First-principles data

When an O atom (bonded to 1 In and 2 Ga; 2.87 Å from the defect) at an O vacancy holding two H (charge 0; as two H on metals; the missing O was bonded to 2 In and 1 Ga; nearest metals Ga at 1.8 Å, In at 2.3 Å, In at 2.4 Å, Ga at 3.2 Å and Ga at 3.4 Å) in low-density a-InGaZnO$_{4}$ model with ρ = 5.24 g·cm⁻³ is calculated with HSE06 on r²SCAN geometries (remark: such values missed their lab check; a learned potential made the glass), the quadrupole coupling C_Q of ¹⁷O is 5.32 MHz.
When an O atom (bonded to 2 In and 2 Zn; to 2 In and 1 Zn without the defect; 3.08 Å from the defect) at interstitial H (charge +1; as a hydroxyl; nearest metals Zn at 2.6 Å, In at 2.8 Å, Zn at 2.8 Å, In at 2.9 Å and Ga at 3.0 Å) in amorphous In-Ga-Zn-O (In:Ga:Zn = 5:1:3) is calculated with LAK on r²SCAN geometries (remark: such values missed their lab check; a learned potential made the glass; includes a lasting rearrangement of the glass), the quadrupole coupling C_Q of ¹⁷O is -2.95 MHz.
We ran r2SCAN on an O atom (of a hydroxyl; neighbours In at 2.12 Å (which has 5 O), In at 2.18 Å (5 O); H at 0.978 Å; 0.98 Å from the defect) at an O vacancy holding two H (charge +2; as one H on metal and a hydroxyl; the missing O was bonded to 3 In and 1 Zn; nearest metals Zn at 1.9 Å, In at 2.2 Å, In at 2.2 Å, In at 2.7 Å and Zn at 3.3 Å) in amorphous ternary oxide containing indium and zinc in a mole ratio of 1 to 1 (remark: such values missed their lab check; a learned potential made the glass; the structure isn't a minimum in HSE06; the sign means little, as η is near 1) and found that its quadrupole coupling C_Q of ¹⁷O is -5.57 MHz and its field-gradient asymmetry η is 0.86.